Calculations on cubic Cs₂TiTeO₆ in Fm-3m, no. 225 with LDA yield an average electron effective mass of 0.46 mₑ.
With OFR2, we obtain for cubic HfAuAl in F-43m, no. 216 an average electron effective mass of 0.39 mₑ.
Calculations on tetragonal CsK₃H₄ in I4/mmm, no. 139 with r2SCAN+D3(BJ) yield an average electron effective mass of 0.53 mₑ.
Calculations on orthorhombic Li₂CaGeSe₂S₂ in Fmm2, no. 42 with r2SCAN+SOC yield an average electron effective mass of 0.43 mₑ.
Calculations on trigonal Cd₄S₃Te in P3m1, no. 156 with r²SCAN yield an average electron effective mass of 0.11 mₑ.
Calculations on tetragonal BeZn₂CdSe₄ in P-42m, no. 111 with MGGAC yield an average electron effective mass of 0.20 mₑ.
Calculations on tetragonal Cs₂TeCl₄Br₂ in I4/mmm, no. 139 with WC yield an average electron effective mass of 0.50 mₑ.
Calculations on rhombohedral RaAl₂Br₆ in R3, no. 146 with HSE06+D3(BJ) yield an average electron effective mass of 1.64 mₑ.
Calculations on monoclinic Na₂ZnHfSeS₃ in Cm, no. 8 with r²SCAN yield an average electron effective mass of 0.66 mₑ.
With OFR2, we obtain for tetragonal Mg₄Cd₃O₇ in I4/mmm, no. 139 an average electron effective mass of 0.31 mₑ.
With PBEsol, we obtain for In2Al5Sb7 in I-4m2 an average electron effective mass of 0.06 mₑ.
With PBEsol, we obtain for orthorhombic B₃NP₂ in Imm2, no. 44 an average electron effective mass of 0.38 mₑ.